Computed values

Formula & Space group & Case & Theory & Lowest optical phonon frequency at Γ (imaginary shown as negative) [cm-1] & Average high-frequency dielectric constant & Long-wavelength index of refraction (isotropic average) \\
\hline
Ga2AlN3 & I-4m2 & -1.5% biaxial strain in the (110) plane & PBEsol & 173.1 & 5.381 & 2.320 \\